At the r2SCAN meta-GGA level, orthorhombic Co3Mn2Ge [No. 65] shows an electronic density of states at the Fermi level N(EF) of 0.52 per eV per atom. According to r2SCAN meta-GGA, orthorhombic PtRuNiU [No. 47] has an electronic density of states at the Fermi level N(EF) of 0.85 per eV per atom. According to r2SCAN meta-GGA, orthorhombic Bi2GaAu3 [No. 44] has an electronic density of states at the Fermi level N(EF) of 0.38 per eV per atom. At the r2SCAN meta-GGA level, DyZnGa [P63/mmc] shows an electronic density of states at the Fermi level N(EF) of 0.38 per eV per atom. According to r2SCAN meta-GGA, trigonal Ru2PdO6 [No. 150] has an electronic density of states at the Fermi level N(EF) of 0.33 per eV per atom. At the r2SCAN meta-GGA level, tetragonal Pt4Sc3Y [No. 123] shows an electronic density of states at the Fermi level N(EF) of 0.54 per eV per atom. According to r2SCAN+U, UPu2F8 [C2/m] has an electronic density of states at the Fermi level N(EF) of 0.88 per eV per atom. At the r2SCAN meta-GGA level, orthorhombic RhPt2S4 [No. 74] shows an electronic density of states at the Fermi level N(EF) of 0.52 per eV per atom.